LiPSn (space group P6_3mc, hexagonal); DFT-HSE06; calculated E_g: 0.14 eV